First-principles data

r2SCAN+D3(BJ) predicts that magnesium tin oxide (MgSn5O6) (space group Cm, No. 8) has a minimum first-shell coordination distance d_min of O of 1.988 angstrom and a largest O–ligand distance in the first coordination shell of 2.241 angstrom.
DFT-PBEsol gives Mg3Zn2O5 (space group C2/m) a minimum first-shell coordination distance d_min of O of 2.089 angstrom and a largest O–ligand distance in the first coordination shell of 2.137 angstrom.
DFT-PBEsol gives BaSrTi2O6 (space group Cm) a minimum first-shell coordination distance d_min of O of 1.876 angstrom and a largest O–ligand distance in the first coordination shell of 2.084 angstrom.
DFT-PBE gives LaYTa2O8 (space group P2) a minimum first-shell coordination distance d_min of O of 1.884 angstrom and a largest O–ligand distance in the first coordination shell of 2.192 angstrom.
DFT-r2SCAN predicts that MgSc2GeO6 (space group P2_1/c, No. 14) has a minimum first-shell coordination distance d_min of O of 1.860 angstrom and a largest O–ligand distance in the first coordination shell of 2.310 angstrom.
DFT-PBE gives tungsten rhenium oxide (WReO6) (space group P4/mmm, No. 123) (ε_biax = -3.6% in the (001) plane, all other strains zero) (remark: doubtful) a minimum first-shell coordination distance d_min of O of 1.831 angstrom.
DFT-PBEsol predicts that barium aluminum titanium oxide (Ba3Al2TiO8) (space group Cm, No. 8) has a minimum first-shell coordination distance d_min of O of 1.763 angstrom and a largest O–ligand distance in the first coordination shell of 2.072 angstrom.
DFT-r2SCAN gives yttrium scandium tantalum oxide (YScTa2O8) (space group P2, No. 3) a minimum first-shell coordination distance d_min of O of 1.888 angstrom and a largest O–ligand distance in the first coordination shell of 2.344 angstrom.
DFT-PBE predicts that rhombohedral perovskite potassium niobate (uniaxial strain ε = -2.4% along [11-20]) (remark: doubtful) has a minimum first-shell coordination distance d_min of O of 1.843 angstrom and an average lateral strain of 1.195 %.
DFT-PBEsol predicts that PbCdS2O6 (space group Pm, No. 6) has a minimum first-shell coordination distance d_min of O of 1.534 angstrom and a largest O–ligand distance in the first coordination shell of 1.553 angstrom.
DFT-PBEsol predicts that HfZr2TiO8 (space group P2) has a minimum first-shell coordination distance d_min of O of 1.952 angstrom and a largest O–ligand distance in the first coordination shell of 2.155 angstrom.
DFT-r2SCAN gives indium copper oxide (InCu7O4) (space group C2/m, No. 12) a minimum first-shell coordination distance d_min of O of 1.827 angstrom and a largest O–ligand distance in the first coordination shell of 1.857 angstrom.
DFT-PBEsol predicts that Al8O8TeSe3 (space group C2/m) has a minimum first-shell coordination distance d_min of O of 1.911 angstrom and a largest O–ligand distance in the first coordination shell of 1.938 angstrom.
DFT-PBEsol predicts that lanthanum metaborate (space group C2/c, No. 15) has a minimum first-shell coordination distance d_min of O of 1.337 angstrom and a largest O–ligand distance in the first coordination shell of 1.490 angstrom.
DFT (LDA) gives monoclinic Li2MnO3 a minimum first-shell coordination distance d_min of O of 1.873 angstrom and a largest O–ligand distance in the first coordination shell of 2.106 angstrom.
DFT-PBEsol gives silver copper oxide (Ag3Cu5O4) (space group Cm, No. 8) a minimum first-shell coordination distance d_min of O of 1.801 angstrom and a largest O–ligand distance in the first coordination shell of 1.840 angstrom.
DFT-PBEsol gives vanadium(III) oxyfluoride (space group P2_1/c, No. 14) a minimum first-shell coordination distance d_min of O of 1.988 angstrom and a largest O–ligand distance in the first coordination shell of 2.036 angstrom.
DFT-PBE predicts that zinc pyroarsenate (space group C2/m, No. 12) has a minimum first-shell coordination distance d_min of O of 1.709 angstrom and a largest O–ligand distance in the first coordination shell of 1.746 angstrom.
DFT-PBE gives WO3 (space group Cmcm) (remark: doubtful) a minimum first-shell coordination distance d_min of O of 1.779 angstrom.
DFT-PBE predicts that ordered Sn0.25Ge0.25Si0.5O2 (space group C2, No. 5) has a minimum first-shell coordination distance d_min of O of 1.647 angstrom and a largest O–ligand distance in the first coordination shell of 1.771 angstrom.
DFT-PBE gives Si2GeO6 (space group C2, No. 5) a minimum first-shell coordination distance d_min of O of 1.627 angstrom and a largest O–ligand distance in the first coordination shell of 1.756 angstrom.
DFT-PBEsol predicts that ordered Ga1.5Al0.5O3 (space group Cm, No. 8) has a minimum first-shell coordination distance d_min of O of 1.834 angstrom and a largest O–ligand distance in the first coordination shell of 2.068 angstrom.
DFT-PBEsol gives ordered CsO3I0.5Br0.5 (space group Cm, No. 8) a minimum first-shell coordination distance d_min of O of 1.678 angstrom and a largest O–ligand distance in the first coordination shell of 1.833 angstrom.
DFT-PBEsol predicts that CdMg2ZnO4 (space group Pm) has a minimum first-shell coordination distance d_min of O of 1.929 angstrom and a largest O–ligand distance in the first coordination shell of 2.213 angstrom.